DFT results

| Crystal | Symmetry | Case | Functional | Remark | Result |
|---|---|---|---|---|---|
| MnRuAs | P-62m | +3% biaxial strain in the (0001) plane, other dimensions held | SevenNet-l3i5 (machine-learned potential) | - | ΔE vs. the undeformed cell 25.44 meV per atom; mean biaxial stress (tension positive) 8.779 GPa |
| In2Ga2AlAs5 | Cm | +1.5% uniaxial strain along [001] | r2SCAN | - | ΔE vs. the undeformed cell 1.236 meV per atom; axial stress under uniaxial loading (tensile positive) 1.075 GPa |
| Nb4AlC3 MAX phase | - | +3.6% shear strain between [1-100] and [11-20] | MACE-MPA-0 (machine-learned potential) | - | ΔE vs. the undeformed cell 6.654 meV per atom; shear stress σs 4.515 GPa |
| GaBP2 | R3m | -1.6% biaxial strain in the (0001) plane | PBE | - | ΔE vs. the undeformed cell 6.238 meV per atom; mean biaxial stress (tension positive) -3.943 GPa |
| MoCrC2 | P63/mmc | -3% biaxial strain in the (0001) plane, other dimensions held | PBEsol | - | ΔE vs. the undeformed cell 45.53 meV per atom; mean biaxial stress (tension positive) -28.01 GPa |
| ordered MgSi0.5Ge0.5O3 | R3, #146 | +1.5% biaxial strain in the (0001) plane, other dimensions held | LDA | - | ΔE vs. the undeformed cell 6.591 meV per atom; mean biaxial stress (tension positive) 8.081 GPa |
| Cl3 K2 Na1 | P-3m1, #164 | +1.5% biaxial strain in the (0001) plane, other dimensions held | PBE | - | ΔE vs. the undeformed cell 0.476 meV per atom; mean biaxial stress (tension positive) 0.586 GPa |
| ordered Hf0.25Zr0.5Ti0.25Si | Pm, #6 | -2% biaxial strain in the (001) plane | r2SCAN | - | ΔE vs. the undeformed cell 14.62 meV per atom; mean biaxial stress (tension positive) -7.162 GPa |
| Mg1 Pb2 S2 Se1 | Imm2, #44 | -1.5% biaxial strain in the (001) plane | PET-OMat-S (machine-learned potential) | - | ΔE vs. the undeformed cell 3.453 meV per atom; mean biaxial stress (tension positive) -1.492 GPa |
| 21R-SiC | - | +6.75% shear strain between [0001] and [1-100] | PET-OMAD-S (machine-learned potential) | - | ΔE vs. the undeformed cell 22.65 meV per atom; shear stress σs 10.35 GPa |
| ordered Mg0.75Cd0.25F2 | Cmmm, #65 | +1.5% uniaxial strain along [100] | PBEsol | - | ΔE vs. the undeformed cell 1.215 meV per atom; axial stress under uniaxial loading (tensile positive) 2.219 GPa |
| C1 Hf1 N1 Ti1 | R3m, #160 | +3.6% uniaxial strain along [0001] | MACE-MPA-0 (machine-learned potential) | - | ΔE vs. the undeformed cell 16.95 meV per atom; axial stress under uniaxial loading (tensile positive) 13.64 GPa |
| Ge7Si3 | R3m | -1% uniaxial strain along [11-20] | PBEsol | - | ΔE vs. the undeformed cell 0.936 meV per atom; axial stress under uniaxial loading (tensile positive) -1.343 GPa |
| Pb1 Si1 Zr2 | Pmn2_1, #31 | -2% uniaxial strain along [010] | MACE-MPA-0 (machine-learned potential) | - | ΔE vs. the undeformed cell 2.070 meV per atom; axial stress under uniaxial loading (tensile positive) -1.608 GPa |
| Ca1 Hg1 O1 S1 | P6_3mc, #186 | -1.6% biaxial strain in the (0001) plane | LDA | - | ΔE vs. the undeformed cell 3.695 meV per atom; mean biaxial stress (tension positive) -1.966 GPa |
| ordered InP0.25As0.5Sb0.25 | Amm2, #38 | +2.25% shear strain between [001] and [100] | optB88-vdW | - | ΔE vs. the undeformed cell 1.387 meV per atom; shear stress σs 0.644 GPa |
| ordered In0.5Ga0.5N | Cm, #8 | +0.8% uniaxial strain along [100] | GFN1-xTB (tight binding) | - | ΔE vs. the undeformed cell 0.332 meV per atom; axial stress under uniaxial loading (tensile positive) 0.846 GPa |
| Al2 O3 | Pna2_1, #33 | -2% biaxial strain in the (001) plane | PET-OMat-S+D3(BJ) (machine-learned potential) | - | ΔE vs. the undeformed cell 9.972 meV per atom; mean biaxial stress (tension positive) -9.028 GPa |
| Sr2HfTiO6 | Pmm2 | +1.5% biaxial strain in the (010) plane | PET-OMat-S (machine-learned potential) | - | ΔE vs. the undeformed cell 4.749 meV per atom; mean biaxial stress (tension positive) 3.589 GPa |
| stannite Cu2MnSnS4 | I-42m | +3% biaxial strain in the (110) plane | MACE-MPA-0 (machine-learned potential) | - | ΔE vs. the undeformed cell 11.90 meV per atom; mean biaxial stress (tension positive) 3.038 GPa |
| Ag3 Ni3 Sn2 | Amm2, #38 | -3% biaxial strain in the (001) plane, other dimensions held | PET-OMat-S (machine-learned potential) | - | ΔE vs. the undeformed cell 24.95 meV per atom; mean biaxial stress (tension positive) -9.050 GPa |
| ordered Hg0.25Zn0.75S | P-4m2, #115 | +1.2% biaxial strain in the (001) plane | CHGNet 0.3.0 (machine-learned potential) | - | ΔE vs. the undeformed cell 0.865 meV per atom; mean biaxial stress (tension positive) 0.560 GPa |
| F1 Mn1 Sb1 Sr1 | P4/nmm, #129 | +3% uniaxial strain along [001], other dimensions held | PET-OMat-S (machine-learned potential) | doubtful: it relaxed to a cell whose proportions differ from the given one's by over 8% | ΔE vs. the undeformed cell 2.435 meV per atom; axial stress under uniaxial loading (tensile positive) 0.767 GPa |
| Ag2CuAl2 | Immm | +1% biaxial strain in the (001) plane, other dimensions held | PET-MAD-S 1.6 (machine-learned potential) | - | ΔE vs. the undeformed cell 1.810 meV per atom; mean biaxial stress (tension positive) 1.867 GPa |